We ran r2SCAN+rVV10 on ZnKCsI₄ (space group P2₁/m) and found that its energy above hull is 0.0 meV/atom, its cohesive energy is 2.63 eV/atom, its density is 4.18 g/cm³ and its formation energy with spin-orbit coupling is -1.302 eV/atom.

When Ti₁₃Se₂₄ (space group P-1) is calculated with r²SCAN, the formation energy is -1.32 eV per atom.

We ran r2SCAN+rVV10 on RhPtS₄ (space group C2/m) and found that its mean interband ε2 from 800 to 2500 nm is 15.

We ran r²SCAN on AlZn₈Ag₄ (space group Pmm2) and found that its permittivity at 633 nm (ε1) is -13 and its permittivity at 633 nm (ε2) is 18.

We ran r²SCAN on PdLi₂O₂ (space group Immm) and found that its electron mass (along a) is 0.59 m_e, its electron mass (along c) is 0.87 m_e and its electron mass (along b) is 4.9 m_e.

We ran r²SCAN on NiCoFe₁₄ (space group Cmmm) and found that its formation energy is -0.06 eV per atom.

We ran r²SCAN on Sn₄CuPd₃Ba₂ (space group P-4m2) and found that its electrons per atom (filled shells, Sn 5s) is 1.6, its band centre from the Fermi level (filled shells, Sn 5s) is -7.28 eV, its electrons per atom (filled shells, Sn 5p) is 3.0 and its band centre from the Fermi level (filled shells, Sn 5p) is -2.49 eV.

When Ag₆LaSr₅ (space group Immm) is calculated with r²SCAN, the colour CIELAB (L*) is 69, the colour CIELAB (a*) is 6, the colour CIELAB (b*) is -6 and the colour CIELAB (C*) is 8.

When GaV₁₂Si₃ (space group Pmmm) is calculated with r²SCAN, the magnetic moment is 0.24 μB per atom.

When CsTlRe2O8 (space group P-3m1) is calculated with r2SCAN+rVV10, the field gradient Vzz (Re) is 2.30 ×10²¹ V/m², the field gradient's asymmetry (Re) is 0.00, the quadrupole coupling size (Re) is 108 MHz and the highest NQR line (Re) is 32.4 MHz.

When YO₂H₂Br (space group P2₁/m) is calculated with r2SCAN+rVV10, the electrons per atom (filled shells, Br 4p) is 5.5 and the band centre from the valence band top (filled shells, Br 4p) is -1.54 eV.

We ran r2SCAN+rVV10 on MgUI6 (space group C2/c) and found that its field gradient Vzz (Mg) is -0.111 ×10²¹ V/m², its field gradient's asymmetry (Mg) is 0.08, its quadrupole coupling size (Mg) is 0.535 MHz and its highest NQR line (Mg) is 0.160 MHz.

When SrMg6Ga4 (space group P-6m2) is calculated with r²SCAN, the width of hyperbolic range is 0.00 eV and the mean interband ε2 from 800 to 2500 nm is 50.

When ZnRh₃La₂As₄ (space group P-4m2) is calculated with r²SCAN, the quadrupole coupling size (Zn) is 2.59 MHz and the highest NQR line (Zn) is 0.778 MHz.

We ran r2SCAN+U on Cr₃Mn₅O₁₆ (space group Cm) and found that its gap slope with pressure is -4.6 meV/GPa, its calculated gap slope with log volume is 0.67 eV, its calculated least direct gap slope with log volume is 0.86 eV, its log moment slope with log volume is 0.65 and its hydrostatic bulk modulus is 144 GPa.

We ran r2SCAN+U on MnGeO₄ (space group I4₁md) and found that its formation energy is -1.88 eV per atom.